formula	case	theory	remark	result
methylated amorphous SiO2 as a model for SiOCH, with 2.8 Si–CH3 nm⁻² and 1.4 OH nm⁻²	reaction Ru(PhEt)(Et-chd) → Ru(PhEt)* + Et-chd (Ru(PhEt)(Et-chd) = (1-ethyl-1,4-cyclohexadiene)(ethylbenzene)ruthenium), supercell area of 1.45 nm²	rev-vdW-DF2//r2SCAN+rVV10	r2SCAN+rVV10 missed its lab check on barriers; a lower path may exist; from a constrained structure, not a true saddle; one patch of a glass that a learned potential made; the slab may have a lower form	activation energy Ea referenced to the adsorbed state 1.90 eV; apparent activation energy relative to the separated reactants 1.12 eV
CH3-passivated Si(111) with one CH3 per outermost Si atom	etch step (*Si)3Si(CH3) + H2O(g) + H2O(g) → (*Si)2Si(CH3)(OH) + *SiH + H2O(g) (H2O breaking the Si-Si back bond, with a second H2O as the proton's relay), in-plane cell area of 1.15 nm²	HSE06-D3(BJ)//r2SCAN+rVV10 with a CCSD(T) cluster correction	r2SCAN+rVV10 missed its lab check on barriers; a higher saddle may lie on the way; the saddle covers only a later part of the step	forward barrier from the adsorbed state 3.86 eV; ETS (relative to separated reactants) 3.44 eV